When a C atom (in a molecule with no bond to the surface; bonded to 3 H and C) of intact adsorbed BuPO3H2 on α-cristobalite SiO$_{2}$ (101) with silanol number α$_{OH}$ = 4.9 nm⁻² (single silanols) (coverage = 0.61/nm2) is calculated with HSE06 ΔSCF on r2SCAN+rVV10 geometries (remark: its lab check passed, but had no case like this), the C 1s BE (vs. E$_{vac}$ of the adsorbate-free surface, one-point calibration to experiment) is 290.37 eV.